First-principles data

hybrid DFT (HSE06) gives Fe on Hf's site in HfZrO4 (Pc) (polar orthorhombic phase, Hf and Zr in alternate (001) planes, charge +2, spin 2, about C1 symmetry, nucleus: Zr with 7 O at 2.01 to 2.35 Å, 3.28 Å from the atom with the most spin) (remark: hardly checked against measurements for such a metal; a lower, rearranged state exists; the ground state is unsure; the isotropic part lacks core polarization) an axial ⁹¹Zr hyperfine coupling b (A∥ = a + 2b) of -0.59 MHz.